Calculated properties

1. CaY2Pd (110) (space group P4/mmm), 5.0 Å thick film: DFT (r2SCAN) theoretical band gap 0.00 eV